First-principles data

formula	symmetry	system	expt.	theory	remark	result
K3TmV2O8	P-3m1	-	-	HSE06	4f levels left out	computed Eg^dir 5.10 eV
Y2AsTe	R-3m	-	-	phonons alone in r2SCAN, at 300 K	-	electron MFP at room temperature from r²SCAN 8.4 nm
WO2 (tungsten dioxide)	No. 141	-	WO2 (MoO2 type, monoclinic, P21/c): density 10.82 g/cm³ (X-ray); WO2 (monoclinic, P21/c): cohesive energy 6.6854 eV per atom (0 K)	r2SCAN	-	theoretical density 11.13 g/cm^3; atomization energy per atom 6.43 eV per atom; DOS(EF) 0.282 per eV per atom
ZnMoTeO6	P21212	wavelength: 1550	-	crystal optics for second-harmonic generation (r2SCAN's bands, shifted to HSE06's gap)	-	walk-off angle along the optimal phase-matching direction at 1550 nm 7.8 °; Δn at 1550 nm 0.262; short-wavelength phase-matching limit of the SHG output 302 nm
Mo2O6·H2O	No. 36	-	-	derived from perturbation theory for the dielectric response (r2SCAN)	-	highest principal index of refraction 2.43; largest principal Born effective charge of Mo 10.45 e
Ga4Ni3Na8	No. 129	-	-	r2SCAN+rVV10	-	hyperbolic window width ΔE 0.00 eV; chroma √(a*² + b*²) 15; CIE 1976 lightness (L*) 86; CIELAB red–green component 3; color coordinate b* 14; lowest plasma energy ħω_p over all polarisations 3.69 eV
In2K	No. 74	-	-	PBEsol with the coupling to phonons	-	Sommerfeld constant γ 8.77 mJ/(mol K²)
Co3Gd2B6	No. 65	-	-	r2SCAN	-	ΔEf -0.47 eV per atom
Tl2ScSr	No. 225	-	-	r2SCAN	-	ΔEf -0.32 eV per atom
CoNiSi4	P4/mmm	-	-	PBEsol with the coupling to phonons	-	Sommerfeld constant γ 3.14 mJ/(mol K²)
Cs2TeI4	No. 123	-	-	r2SCAN+rVV10	-	V/N 51.0 Å³ per atom
Bi(TeO3)F	P21/c	-	-	r2SCAN+D4	without LO-TO splitting	highest phonon wavenumber at q = 0 (without LO–TO splitting) 750 cm^-1
ZnNiLi	No. 65	-	-	r2SCAN	-	theoretical density 6.03 g/cm^3; energy above the convex hull of competing phases 41 meV atom⁻¹; atomization energy per atom 2.71 eV per atom; DOS(EF) 0.29 per eV per atom
MoZrCaH6	No. 216	-	-	r2SCAN	-	ΔEf -0.41 eV per atom
NaCsO	No. 129	-	-	r2SCAN	-	ΔEf -1.22 eV per atom
Na2Cr2O7	C2/m	-	Na2Cr2O7 (P-1): density 2.52 g/cm³ (286 K)	B3LYP	-	computed Eg^dir 4.38 eV; theoretical density 2.57 g/cm^3
InZn4Cu3Pd2	No. 160	-	-	r2SCAN	-	V/N 14.0 Å³ per atom
cubic calcium metasilicate perovskite	No. 221	-	density 4.23 g/cm³ (perovskite, 298 K)	r2SCAN	-	theoretical density 4.24 g/cm^3; energy above the convex hull of competing phases 195 meV atom⁻¹; atomization energy per atom 6.14 eV per atom
In3GaN4	P-43m	-	-	r2SCAN	-	net spin moment 0.00 μB per atom
SnInTe	No. 166	-	-	r2SCAN+rVV10	-	V/N 35.9 Å³ per atom
Ca2Fe2N3	C2/m	-	-	r2SCAN	-	m*_DOS,e 3.89 m_e; minimum directional electron effective mass 1.29 m_e; electron effective mass in the heaviest direction 4.27 m_e; vertical energy gap from the conduction band edge to the next band up 0.36 eV; m*_DOS,h 1.65 m_e; mh* along the lightest direction 1.01 m_e
Cs4N9Br	No. 204	window: 120 400	-	PBEsol	-	phonon frequency ω of the strongest Raman-active mode with 120 < ω < 400 cm⁻¹ 122 cm^-1; absolute Raman efficiency of the dominant line in the 120–400 cm⁻¹ window 1349.6 10⁻⁹ per cm and steradian; combined scattering efficiency of all Raman peaks from 120 to 400 cm⁻¹ (longitudinal optical phonons omitted) 1408.8 10⁻⁹ per cm and steradian; area of the most intense Raman band in the 120–400 cm⁻¹ range as a percentage of the full-spectrum area 91 %; ω_max(Γ) without LO-TO splitting 2085 cm^-1
Mg2CaSb2	No. 164	-	-	r2SCAN, of the electrons alone, at long wavelengths	-	double refraction 0.063; refraction index 2.984
AuGa9	R32	-	-	r2SCAN	-	V/N 19.4 Å³ per atom
Ge2Sb2Se3S2	No. 8	-	-	optB86b-vdW	-	net spin moment 0.00 μB per atom
TeO3 (tellurium trioxide)	No. 167	-	-	a calculation of effective masses (r2SCAN on HSE06's structure, without spin-orbit coupling)	-	⟨mh*⟩ 3.61 m_e; m*_DOS,e 0.58 m_e; minimum directional electron effective mass 0.46 m_e; electron effective mass in the heaviest direction 0.68 m_e; vertical energy gap from the conduction band edge to the next band up 5.00 eV; m*_DOS,h 9.33 m_e
TaLiOF4	No. 1	-	-	the Bethe-Salpeter equation (on r2SCAN's bands)	-	BSE binding energy of the lowest singlet exciton 2.426 eV; energy separation from S1 to the first bright excitonic state 296 meV; energy spacing from the lowest singlet exciton (S1) to the first nondark one 57 meV; ΔEST 241.7 meV
Be7SiN6	No. 157	-	-	r2SCAN	-	optical dielectric constant 4.38; lowest optical phonon frequency 160 cm^-1; highest optical phonon frequency for q → 0 including the nonanalytic term 1125 cm^-1; negative-permittivity bandwidth in the 770–1250 cm⁻¹ range 133 cm^-1
WZn3N4	No. 121	-	-	r2SCAN	-	V/N 12.1 Å³ per atom
CdBO2F	No. 36	-	-	r2SCAN	-	ΔEf -2.25 eV per atom
Te5Se	No. 164	-	-	a learned potential, on a structure that the potential relaxed and DFT didn't	-	V_MLIP (MLIP-relaxed geometry, not DFT-relaxed) 29.46 Å³ per atom; ΔEf with both energy and relaxation from an ML potential instead of DFT 0.077 eV per atom; MLIP energy above competing phases (MLIP-relaxed structure, no DFT relaxation) 85 meV atom⁻¹
WTc3AlB4	Imm2	-	-	a learned potential, which relaxed it where DFT didn't	-	volume of the structure optimised with an ML potential alone 10.24 Å³ per atom; formation energy ΔEf predicted by a machine-learned interatomic potential (MLIP) for its own relaxed structure -0.380 eV per atom; energy above hull (E_hull) from relaxation with only a machine learning interatomic potential 43 meV atom⁻¹